| Crystal | Symmetry | Case | Functional | Remark | top zone-centre optical mode [cm⁻¹] |
|---|---|---|---|---|---|
| HfRuTiSi2 (hafnium ruthenium titanium silicide) | I-4m2 | with the lattice vectors of HfRuNiSi2 | HSE06 | without LO-TO splitting | 664 |
| In4GeS3 | I4/mmm | - | PBEsol | without LO-TO splitting | 211 |
| Nb-Co-Cu compound NbCo2Cu | Fm-3m | with the lattice vectors of NbCo2Al | HSE03 | doubtful; without LO-TO splitting | 250 |
| TiAlC2 (titanium aluminum carbide) | P4/mmm | with the lattice vectors of HfAlC2 | LDA | without LO-TO splitting | 522 |
| CoTeI | Pmmn | +2.4% uniaxial strain along [100], other dimensions held | r2SCAN+rVV10 | without LO-TO splitting | 251 |
| MgC2 | P42/mnm | - | r2SCAN+rVV10 | without LO-TO splitting | 1977 |
| CdPbF6 (cadmium lead fluoride) | R-3 | - | r2SCAN | without LO-TO splitting | 541 |
| W2TiSi2C5 | R3m | [0001] axis strained uniaxially by +2% | PET-MAD-S 1.6 (machine-learned potential) | without LO-TO splitting | 757 |
| Ga5AlN6 (gallium aluminum nitride) | Cmmm | under biaxial strain of +1% in the (001) plane | PBEsol | without LO-TO splitting | 608 |
| Na2Ga2O2SSe | Pm | under biaxial strain of +2% in the (001) plane | PBEsol | without LO-TO splitting | 672 |
| c-zirconium(IV) nitride | I-43d | - | PET-OMat-S (machine-learned potential) | without LO-TO splitting | 636 |
| YCd2SbO6 | R3 | sheared by +2.25% between the [0001] and [11-20] axes | r2SCAN | without LO-TO splitting | 712 |
| ZrPd2In | Fm-3m | - | PBEsol | without LO-TO splitting | 168 |
| Ga3Al3P2Sb4 | P3m1 | [11-20] axis strained uniaxially by +0.75% | r2SCAN | without LO-TO splitting | 419 |
| TaRu4CN4 | P3m1 | - | SevenNet-0 (machine-learned potential) | without LO-TO splitting | 720 |
| SrCaPb2O6 | Pmc21 | on the lattice of SrCaTi2O6 | PBEsol | without LO-TO splitting | 791 |
| CsLi2BiBr6 (cesium lithium bismuth bromide) | R-3 | - | PBEsol | without LO-TO splitting | 256 |
| In3N2As | P3m1 | - | PBEsol | without LO-TO splitting | 521 |
| B11 TiAu | - | [001] axis strained uniaxially by +0.8% | HISS | without LO-TO splitting | 323 |
| CuAlSe2 (copper aluminum diselenide) | P3m1 | - | PET-MAD-S 1.6 (machine-learned potential) | without LO-TO splitting | 432 |
| Sc2InN3 | P-3m1 | +0.5% uniaxial strain along [0001] | PBEsol | without LO-TO splitting | 613 |
| SrCaY2Au4Zn4 | C2/m | +2.4% biaxial strain in the (001) plane, other dimensions held | r2SCAN | without LO-TO splitting | 171 |
| CaYS2 (calcium yttrium sulfide) | R-3m | - | PBEsol | without LO-TO splitting | 291 |
| Mg2Cd3HgS6 (magnesium cadmium mercury sulfide) | P3m1 | - | r2SCAN | without LO-TO splitting | 388 |
| Zr-Ni-Sn compound Zr2Ni2Sn | Cmmm | - | MACE-MPA-0 (machine-learned potential) | without LO-TO splitting | 230 |
| B2 AuMg | Pm-3m | - | PBEsol | without LO-TO splitting | 206 |
| RaSnO3 (radium tin oxide) | Pm-3m | - | r2SCAN+D3(BJ)-ATM | without LO-TO splitting | 566 |
| CaCd2Zn2Te5 | R3m | -0.75% uniaxial strain along [0001] | PBEsol | without LO-TO splitting | 231 |
| Ti-Zn-Ga compound Ti6ZnGa | Pm-3 | - | PBEsol | without LO-TO splitting | 331 |
| W-Ru-Cu compound WRuCu2 | I-4m2 | - | r2SCAN | without LO-TO splitting | 244 |
| MgTa2O6 | P42/mnm | -0.8% uniaxial strain along [110] | r2SCAN | without LO-TO splitting | 897 |
| Ba4BiAsO8 | Cmmm | [100] axis strained uniaxially by +1.5% | r2SCAN | without LO-TO splitting | 654 |